Computed values

crystal; space group; method; remark; conduction-band effective mass [m0]
K3AgO2; Ibam; PBEsol; -; 0.75
SrSiN2; I-42d; GLLB-SC; doubtful; 1.08
KNa2BP2; I4/mmm; r2SCAN; doubtful; 0.51
NaSr2NSe; P4/mmm; LMBJ; -; 0.50
Ba2ScO3Cl; P4/nmm; AM05; -; 0.61
AgCuCdGeSe3S; P1; HSE06; -; 0.11
BaZnPH; P3m1; HSE06; -; 0.23
Cd2SnSiSb4; I-4; HSE06; -; 0.03
Rb5AgSOTe; P4mm; mBEEF; -; 0.50
BaPdTe; F-43m; r2SCAN-L; -; 0.13
FrRbK2OI2; I4mm; PBEsol; -; 0.31
SnGe3Si6; Imm2; HSE06; -; 0.27
B4PAsSb2; R3m; LDA; -; 0.33
In2AlGaSe4; P1; LDA; doubtful: it relaxed to a cell whose proportions differ from the given one's by over 8%; 0.24
Hg4AsP7; P1; r2SCAN; -; 0.29
ScTaO4; I41/amd; PBEsol; -; 1.05